Simulation summary

## tungsten carbide WC in P-6m2, No. 187, WC-type structure, in uniaxial strain normal to (11-20), lateral lattice held
r2SCAN results
d(W–C) of the most stretched bond at tensile strain ε = 33%: 2.565 angstrom
d(W–C) of the most stretched bond at tensile strain ε = 36%: 2.605 angstrom